Computed values

| Crystal | Symmetry | System | Method | Remark | Result |
|---|---|---|---|---|---|
| 4H-SiC | - | Ti_{Si}-V_{C} associate, on the hexagonal site of C and the quasi-cubic site of Si, net spin 0 μB at charge +2 and 1 μB at charge +1 | DD-r2SCAN | such values missed their lab check | Eem for electron capture at q = +2 (vertical, if radiative) 2.09 eV; vertical excitation energy from the defect level to the CBM, initial charge state +1 2.98 eV; vertical emission energy for radiative capture of a hole by the defect in charge state +1 0.52 eV; vertical optical ionization energy, hole to the valence band, initial charge state +2 1.41 eV |
| gas-phase dissociation GaH(NMe2)2 → Ga(NMe2)2 + H | - | - | r2SCAN-D4//ωB97X-D3(BJ) | not checked against measurements | BDE(0 K) 3.34 eV |
| gaseous fluorodimethylaluminium (AlMe2F) | - | Al atom (bonded to F and 2 C), isolated molecule | r2SCAN ΔSCF on r2SCAN+rVV10 geometries | its lab check passed, but lacked some of these elements | Al 2p3/2 core-level shift with respect to Al bound to 3 Cl atoms in gaseous AlCl3 -2.17 eV; initial-state part of BE(Al 2p3/2) − BE(2p3/2 of Al bonded to 3 Cl in AlCl3 gas) -2.67 eV; final-state effect on the Al 2p3/2 core-electron binding energy shift from Al bonded to 3 Cl in gaseous AlCl3 0.50 eV |
| amorphous In-Ga oxide (In:Ga = 1:2) | - | O atom (bonded to 1 In and 2 Ga; 3.08 Å from the defect) at an O vacancy holding one H (charge -1; as H on metal; the missing O was bonded to 2 In and 2 Ga; nearest metals Ga at 1.9 Å, Ga at 2.4 Å, In at 2.5 Å, In at 2.6 Å and In at 2.7 Å) | LAK on r2SCAN geometries | such values missed their lab check; a learned potential made the glass; metals trap two of the electrons, and in HSE06 such forms are almost never as stable as charge +1 | electric quadrupole coupling constant C_Q of the O-17 nucleus 4.02 MHz |
| reaction CO* → C* + O* on Ni/Si-terminated NiSi(010) (axes b < a < c) | - | - | rev-vdW-DF2 | not checked against measurements | reaction energy relative to isolated adsorbed species, without coadsorbate interactions -0.96 eV |
| the reaction Al(CH3)3Cl* + RhCl2* → Al(CH3)2Cl* + Rh(CH3)Cl2* on Al/Rh-terminated RhAl(110) | - | - | rev-vdW-DF2 | this method puts whole depositions too far uphill; a pose with a barely broken bond is lower | reaction energy relative to isolated adsorbed species, without coadsorbate interactions -0.43 eV |
| polar orthorhombic (Pca21) HfO2 | - | (011) film at +3% biaxial strain, uniform polarization reversal with the polar and spacer layers swapping roles | HSE06 on r2SCAN+rVV10 geometries | not checked against measurements; may be too low, as this method's own top may lie elsewhere | energy barrier for polarization reversal 24.2 meV per formula unit |
| Ti5Si3 | P6_3/mcm, hexagonal | Ni_{Ti}, the lowest of the inequivalent sites, rich limits set by the pure elements or spontaneous vacancies, ignoring other compounds | r²SCAN | not checked against measurements; a lower electronic state may exist | Ni impurity formation energy in the Ti-rich limit, referenced to bulk Ni 1.06 eV; Ni impurity formation energy in the Si-rich limit, referenced to bulk Ni -0.24 eV |